DFT results

HfO₂ on Si(001) with an interfacial SiO₂ layer, added As atom (bonded to 1 O at 1.83 Å and 2 Si at 2.38 to 2.39 Å; 0.5 Å into the Si from the Si/SiO2 interface at the channel's upper face) at a Si dangling bond (backed by two Si and one O) with As in place of the Si (charge 0; 0.5 Å into the Si from the Si/SiO2 interface at the channel's upper face) in a stack | r²SCAN ΔSCF on HSE06 geometries (remark: atoms' shifts narrowly missed their lab check; one small model of the interface) | difference of the As 3d binding energy from that of gaseous AsH3 (the solid's counted from the valence band maximum of Si, and the gas's from the vacuum level) -7.19 eV
HfO₂ on GaAs(001) (Ga-term.), mean line of the regular As atoms inside the GaAs in a stack | HSE06 ΔSCF (remark: one small model of the interface) | As 3d binding energy relative to gas-phase AsH₃ (solid referenced to the GaAs valence band maximum, gas to the vacuum level) -8.34 eV
Al₂O₃ on InAs(001) (In-term.), mean line of the regular As atoms inside the InAs in a stack | r²SCAN ΔSCF on HSE06 geometries (remark: one small model of the interface) | As 3d binding energy relative to gas-phase AsH₃ (solid referenced to the InAs valence band maximum, gas to the vacuum level) -8.54 eV